Simulation summary

PET-MAD-S 1.6 (machine-learned potential) gives SnGe5S2Te4 [Cm] (ε_[100] = +2%, uniaxial) (remark: without LO-TO splitting) a highest phonon wavenumber at q = 0 (without LO–TO splitting) of 228 1/cm.
rev-vdW-DF2 gives NiPt2W [I4/mmm] a mean atomic volume of 14.1 Å³ per atom.
AM05 gives CrPd4Au [Pmmm] a magnetic moment per atom of 0.50 Bohr magnetons per atom.
DFT (r2SCAN) predicts that CuPtRuTi [Pmmm] has a room-temperature resistivity of 35.9 μΩ cm.
hybrid DFT (HSE06) gives PtAg4Sn [C2/m] a formation enthalpy of -0.09 eV per atom.
PBEsol+SOC gives Ni2MnCa2 [C2/m] a magnetic moment per atom of 0.00 Bohr magnetons per atom.
SevenNet-l3i5 (machine-learned potential) gives ZnRuHf2 [Fm-3m] a longitudinal sound velocity vl (polycrystalline) of 3.657 km/s, a polycrystalline shear wave velocity of 1.176 km/s and a Debye temperature from elastic constants of 153.0 K.
DD-r2SCANH gives Mg2BrI3 [Pm] (ε_[010] = +1.5%, uniaxial) a calculated bandgap of 5.77 eV.
DFT (r2SCAN) predicts that SrAuZn3 [I4mm] has a c-axis resistivity scaling figure of merit (ρ0λ) of 19.22 10⁻¹⁶ Ω m².
DFT (LDA) predicts that LiK2As [R3m] (fixed K2LiP cell) has a calculated lowest direct band-gap energy E_dir of 0.572 eV.
DFT (r2SCAN) gives Sn2Au2LaBa [P-3m1] a c-axis resistivity scaling figure of merit (ρ0λ) of 23.60 10⁻¹⁶ Ω m².
ωB97X gives Te2As2S [R-3m] (at 2 GPa) a calculated bandgap of 4.80 eV.